{"compound": "SnF4(001) surface", "system": "reaction Sn* + 4 F* + 4 Si(CH3)3(OCH3)(g) → Sn vacancy + Sn(OCH3)4(g) + 4 SiF(CH3)3(g) at a top Sn atom (originally bonded to 6 F), surface unit cell of 1.65 nm²", "method": "ωB97M-V//r2SCAN+rVV10", "remark": "r2SCAN+rVV10 missed its lab check on which materials etch", "overall reaction energy per atom removed [eV]": 3.41}
{"compound": "clean monoclinic HfO2(001) slab", "system": "surface Hf atom (bonded to 4 O, and to Cl of the adsorbate; 0.9 Å below the adsorbate-free surface's top heavy atom) beside intact adsorbed SiMe3Cl, at a coverage of 0.95/nm²", "method": "HSE06 ΔSCF on r2SCAN+rVV10 geometries", "remark": "its lab check passed, but had no case like this; the surface is metastable, as it has a lower form; its calibration, in a metal, may not carry over; at best metastable, as a reacted form is lower; a bond of the surface opens; less sure for a transition metal in a compound", "core-level Hf 4f7/2 binding energy (from the vacuum level of the adsorbate-free surface, calibrated to one measured line) [eV]": 22.38}
{"compound": "bare rutile TiO2(110)", "system": "surface Ti atom (bonded to 5 O, and to N of the adsorbate; 1.2 Å below the adsorbate-free surface's top heavy atom; one of 2 alike) beside the adsorbed product of the step N2H4 → NHNH2* + H* (N2H4 dissociates at a bond to H), coverage 0.87 per nm²", "method": "r2SCAN on r2SCAN+rVV10 geometries", "remark": "the product may have lower forms", "Bader charge of Ti (ground state) [e]": 2.29, "Bader charge of Ti (with the core hole, counting its charge) [e]": 2.06, "range of the initial-state Ti 2p3/2 shifts over the like atoms (highest less lowest) [eV]": 0.13}
{"compound": "titanium trialuminide (Al3Ti)", "space_group": "No. 139", "system": "freestanding nanowire (growth direction [001], diameter 0.75 nm), D022, Al18Ti6 per repeat unit, i.e. 24 atoms", "method": "PBEsol on rescaled r2SCAN geometries", "remark": "partly reconstructed from the ideal cut", "largest atomic magnetic moment [μB]": 0.99, "lowest atomic magnetic moment (negative if opposed to the largest) [μB]": -0.96, "net sum of the atomic magnetic moments (per 24-atom cell) [μB]": 1.46}